Simulation summary

According to DFT (r2SCAN), a Hf-for-Al substitution (HfAl) in zinc-blende aluminum antimonide (q = +1) has a Hf–Sb interatomic distance (4 closest Sb neighbours) of 2.79 Å and a k_stretch(Hf–Sb) for the 4 nearest Sb atoms of 7.1 eV/Å².